{"formula": "CoNiAl₂", "sg": "P4/mmm, #123", "case": "on the lattice of CoNiZn2", "xc": "r2SCAN meta-GGA", "average nearest-neighbour interatomic distance [Å]": 2.459, "Al-site bond length averaged over the 8 nearest neighbours [Å]": 2.459}
{"formula": "MoCu₂Au₂", "sg": "P3̄m1, #164", "case": "on the lattice of MoPd2Au2", "xc": "r2SCAN meta-GGA", "average nearest-neighbour interatomic distance [Å]": 2.743, "Cu-site bond length averaged over the 12 nearest neighbours [Å]": 2.777}
{"formula": "Fe₆SnGe", "sg": "P4/mmm, #123", "case": "on the lattice of Fe6GaGe", "xc": "r2SCAN meta-GGA", "average nearest-neighbour interatomic distance [Å]": 2.539, "Sn-site bond length averaged over the 12 nearest neighbours [Å]": 2.618}
{"formula": "2H-copper aluminum dioxide", "case": "-4.5% uniaxial strain along [1-100], other dimensions held", "xc": "r2SCAN meta-GGA", "average nearest-neighbour interatomic distance [Å]": 1.852, "minimum first-shell distance around Al [Å]": 1.851, "longest Al bond length in the first coordination shell [Å]": 1.889}
{"formula": "HfTiGe₂O₈", "sg": "Cmm2, #35", "case": "on the lattice of HfSnGe2O8", "xc": "r2SCAN meta-GGA", "average nearest-neighbour interatomic distance [Å]": 1.934, "Ti-site bond length averaged over the 6 nearest neighbours [Å]": 1.995}
{"formula": "AgNCO", "sg": "Cmcm", "case": "+2% biaxial strain in the (100) plane, other dimensions held", "xc": "r2SCAN+D3(BJ)", "average nearest-neighbour interatomic distance [Å]": 1.433, "minimum first-shell distance around O [Å]": 1.226, "longest O bond length in the first coordination shell [Å]": 1.226}
{"formula": "Zn₃Si", "sg": "Pmm2, #25", "case": "on the lattice of Cu3Si", "xc": "GGA-PBEsol", "average nearest-neighbour interatomic distance [Å]": 2.480, "Zn-site bond length averaged over the 12 nearest neighbours [Å]": 2.544}
{"formula": "SrCaSn2O6", "sg": "Imm2", "case": "on the lattice of SrPbSn2O6", "xc": "GGA-PBEsol", "average nearest-neighbour interatomic distance [Å]": 2.154, "Ca-site bond length averaged over the 5 nearest neighbours [Å]": 2.435}